tetragonal Y$_3$AgAuIn intermetallic (No. 139)
functional: optB86b-vdW
remark: doubtful: it includes the strain energy of another functional's geometry
energy of mixing from Y3Ag2In and Y3Au2In in the P4/mmm structure: -3.136 meV/atom